{"formula": "magnesium scandium selenide (Mg4ScSe5)", "sg": "I4/mmm", "case": "(100) face, 3.8 Å thin film", "xc": "DFT-PBEsol", "mean density of states in a window of roughly ±0.2 eV centred on EF [states/eV per atom]": 0.762}
{"formula": "titanium molybdenum sulfide (TiMo2S6)", "sg": "Cm", "case": "2D form, N = 2 layers", "xc": "HISS", "remark": "doubtful", "E_vac − E_CBM [eV]": 6.1}